First-principles data

Within DFT-r2SCAN, diffusion of the interstitial N along the coincidence interface of tetragonal MoSi2(110) with β-Si3N4(0001) (matched at 3:1 surface cells, rotated by 29.9°, Si3N4 strained by 3.1% and 2.8%) (remark: this method missed its lab check; an idealized interface) is found to have a migration barrier along [1̄11] of 2.43 eV, an Ea for in-plane migration perpendicular to [1̄11] of 2.43 eV, a migration barrier along the easiest direction, referenced to bulk of 1.47 eV and a migration barrier in the easiest direction minus the bulk's, plus the segregation energy of -3.08 eV.

Zr interstitial migration in HfSiO₄ [I4₁/amd] (path: the lowest for long-range travel along one line, charge +2) was studied in DFT-PBEsol (remark: not checked against measurements), where its E_mig equals 0.30 eV, its activation volume for migration (positive when the barrier increases with pressure) equals 0.8 Å^3, its ∂Em/∂ε_biax in the (001) plane, tensile strain positive equals 21 meV/%, its smallest signed change in migration barrier per unit tensile strain over all orientations, uniaxial stress along [100] equals -63 meV/% and its max. dE_m/dε over orientations (uniaxial stress ∥ [100], tensile ε > 0) equals 82 meV/%.

Within PBEsol on r²SCAN geometries, vacancy-mediated Ca diffusion in NbSi₂ [P6₂22] (on Si's site, paired with a vacancy of Si) (remark: not checked against measurements; activation energies built on it missed their lab check) is found to have a migration energy along [001] of 1.94 eV, an upper-bound activation energy for migration in three dimensions of 2.25 eV and an E_saddle,max (solute hops) − E_min (solute–vacancy pair) of 1.81 eV.

Vacancy-mediated Ga diffusion in RhSi [Pnma] (on Si's site, paired with a vacancy of Si, axes b < a < c) was studied in optB86b-vdW on r²SCAN geometries (remark: not checked against measurements; activation energies built on it missed their lab check), where its migration energy along [010] equals 0.90 eV, its upper-bound activation energy for migration in three dimensions equals 1.86 eV and its E_saddle,max (solute hops) − E_min (solute–vacancy pair) equals 0.84 eV.

Vacancy-mediated Ni diffusion in Os [P6₃/mmc] (on Os's site, paired with a vacancy of Os) was studied in PBEsol on r²SCAN geometries (remark: not checked against measurements), where its migration barrier within the (001) plane equals 2.86 eV, its upper-bound activation energy for migration in three dimensions equals 2.98 eV, its E_saddle,max (solute hops) − E_min (solute–vacancy pair) equals 1.92 eV and its solute–vacancy binding enthalpy at 0 K (positive when the pair is bound) equals 0.22 eV.

Within RPBE, diffusion of the pair of substitutional S and a vacancy on Si sites along the coincidence interface of tetragonal WSi2(110) with Ti-terminated TiN(111) (matched at 4:9 surface cells, rotated by 0.2°, TiN strained by 1.2% and 0.4%) (remark: the same calculation in r2SCAN missed its lab check; an idealized interface) is found to have a migration barrier along [1̄11] of 3.21 eV, an Ea for in-plane migration perpendicular to [1̄11] of 3.21 eV, a migration barrier along the easiest direction, referenced to bulk of 2.04 eV and a migration barrier in the easiest direction minus the bulk's, plus the segregation energy of 0.20 eV.

Na migration by the interstitial mechanism in TaN [P-6m2] was studied in optB86b-vdW on r²SCAN geometries (remark: not checked against measurements), where its migration energy along [001] equals 2.92 eV, its 3D migration barrier equals 3.08 eV and its formation energy of the highest transition state for Na migration, referenced to bulk Na equals 13.73 eV.

Zn interstitial migration in NbC [Fm3̄m] was studied in PBEsol on r²SCAN geometries (remark: not checked against measurements; the ideal crystal is unstable in this method), where its 3D migration barrier equals 2.26 eV and its formation energy of the highest transition state for Zn migration, referenced to bulk Zn equals 9.35 eV.

Within RPBE on r²SCAN geometries, vacancy-mediated Bi diffusion in HfN [Fm3̄m] (on N's site, paired with a vacancy of N) (remark: not checked against measurements; activation energies built on it missed their lab check) is found to have a 3D migration barrier of 2.83 eV and an E_saddle,max (solute hops) − E_min (solute–vacancy pair) of 2.83 eV.

Be interstitial migration in W [Pm3̄n] was studied in DFT-r2SCAN (remark: not checked against measurements; activation energies built on it missed their lab check), where its 3D migration barrier equals 0.32 eV.

Ag migration by the interstitial mechanism in IrSi [Pnma] (axes b < a < c) was studied in DFT-r2SCAN (remark: not checked against measurements), where its migration energy along [010] equals 1.54 eV, its 3D migration barrier equals 2.27 eV, its formation energy of the highest transition state for Ag migration, referenced to bulk Ag equals 4.51 eV, its relative energy of the true interstitial configuration, referenced to the most stable configuration with the atom on a host site equals 1.28 eV and its direct interstitial hopping barrier (no intermediate substitutional configuration) equals 2.22 eV.

Vacancy-mediated Fe diffusion in HfC [Fm3̄m] (on C's site, paired with a vacancy of C) was studied in optB86b-vdW on r²SCAN geometries (remark: not checked against measurements; activation energies built on it missed their lab check), where its 3D migration barrier equals 2.45 eV and its E_saddle,max (solute hops) − E_min (solute–vacancy pair) equals 0.40 eV.

Vacancy-mediated Fe diffusion in PtAl₂ [Fm3̄m] (on Al's site, paired with a vacancy of Al) was studied in DFT-r2SCAN (remark: not checked against measurements; activation energies built on it missed their lab check), where its 3D migration barrier equals 0.99 eV and its E_saddle,max (solute hops) − E_min (solute–vacancy pair) equals 0.89 eV.

Migration of the Nb_Ni–V_Ni pair in fcc Ni (path: the lowest for long-range travel) was studied in DFT-PBEsol, where its E_mig equals 1.18 eV.

Within DFT-PBEsol, diffusion of the interstitial C along the Σ7 (321)[-111] symmetric tilt grain boundary in CsCl-type NiAl (remark: not checked against measurements) is found to have a migration barrier along [1̄11] of 1.07 eV, a migration barrier along [14̄5] of 2.28 eV, a migration barrier along the easiest direction, referenced to bulk of 0.64 eV and a migration barrier in the easiest direction minus the bulk's, plus the segregation energy of -1.11 eV.

Au interstitial migration in fluorite CaF₂ (path: the lowest for long-range travel, charge +1) was studied in DFT-r2SCAN (remark: not checked against measurements), where its E_mig equals 0.93 eV, its activation volume for migration (positive when the barrier increases with pressure) equals 9.0 Å^3, its dE_m/dε for in-plane biaxial strain, (001) plane (ε > 0 in tension, min. over orientations) equals -97 meV/%, its rate of change of the diffusion barrier with equibiaxial tensile strain in the (001) plane, highest value over orientations equals -22 meV/%, its smallest signed change in migration barrier per unit tensile strain over all orientations, uniaxial stress along [110] equals -87 meV/% and its max. dE_m/dε over orientations (uniaxial stress ∥ [110], tensile ε > 0) equals 75 meV/%.

Within RPBE on r²SCAN geometries, In interstitial migration in TiAlN₂ [I4₁/amd] (an ordered alloy) (remark: not checked against measurements) is found to have a 3D migration barrier of 2.79 eV and a formation energy of the highest transition state for In migration, referenced to bulk In of 14.84 eV.

V migration by the interstitial mechanism in Ta2C [P-3m1] was studied in DFT-r2SCAN (remark: not checked against measurements), where its migration barrier within the (001) plane equals 2.88 eV, its upper-bound activation energy for migration in three dimensions equals 4.25 eV and its formation energy of the highest transition state for V migration, referenced to bulk V equals 8.57 eV.

Within RPBE, diffusion of the pair of substitutional Ti and a vacancy on Si sites along the (211) twin boundary in C11b MoSi2 (remark: not checked against measurements) is found to have a migration barrier along [12̄0] of 2.74 eV, a migration barrier along [215̄] of 3.04 eV and a migration barrier along the easiest direction, referenced to bulk of 1.69 eV.

Ir interstitial migration in Ni₂Si [Pnma] (axes b < a < c) was studied in optB86b-vdW on r²SCAN geometries (remark: not checked against measurements; the whole cell distorts, so it may depend on the cell's size), where its migration energy along [010] equals 1.70 eV, its 3D migration barrier equals 1.79 eV and its formation energy of the highest transition state for Ir migration, referenced to bulk Ir equals 4.59 eV.

Sn interstitial migration in RuSi [Pm3̄m] was studied in RPBE on r²SCAN geometries (remark: not checked against measurements), where its 3D migration barrier equals 2.81 eV and its formation energy of the highest transition state for Sn migration, referenced to bulk Sn equals 10.62 eV.

Be interstitial migration in TiC [Fm3̄m] was studied in DFT-r2SCAN (remark: not checked against measurements), where its 3D migration barrier equals 2.07 eV and its formation energy of the highest transition state for Be migration, referenced to bulk Be equals 4.44 eV.

diffusion of the pair of substitutional Al and a vacancy on Ti sites in bulk C54 TiSi2 was studied in DFT-r2SCAN (remark: not checked against measurements), where its E_mig equals 3.87 eV.

Vacancy-mediated Mn diffusion in IrO₂ [P4₂/mnm] (on Ir's site, paired with a vacancy of Ir) was studied in RPBE on r²SCAN geometries (remark: not checked against measurements; a saddle isn't fully relaxed; a lower path may be missing; activation energies built on it missed their lab check), where its 3D migration barrier equals 3.82 eV and its E_saddle,max (solute hops) − E_min (solute–vacancy pair) equals 2.35 eV.